HSE06 on r2SCAN geometries gives an O atom (bonded to 2 In and 1 Ga; 3.83 Å from the defect) at an O vacancy holding one H (charge +1; as H on metal; the missing O was bonded to 4 In; nearest metals In at 2.2 Å, In at 2.3 Å, In at 2.5 Å, In at 2.5 Å and Ga at 3.5 Å) in low-density a-InGaZnO4 (ρ = 5.53 g/cm³) (remark: such values missed their lab check; a learned potential made the glass) a quadrupole coupling C_Q of ¹⁷O of 7.11 MHz.